First-principles data

r²SCAN+rVV10 predicts that polar orthorhombic ZrO<sub>2</sub> (space group 29) with cation-site Y at 6.25% and compensating O vacancies on 1.56% of the O sublattice ((111) film at 0% biaxial strain, one quasi-random Zr30Y2O63 cell) has a mean Born dynamical charge of Y of 3.99 e, a mean Born dynamical charge of Zr of 5.34 e and a mean Born dynamical charge of O of -2.67 e.